First-principles data

PBEsol run on In2B4N3P3 (space group Cm), on the lattice of Ga2B4N3P3 finished: density of states within about 0.4 eV of the Fermi level = 0.125 states/eV per atom
PBEsol run on Bi5SbSeTe8, sheet, -0.75% uniaxial strain along a shortest lattice vector finished: ionization energy = 5.26 eV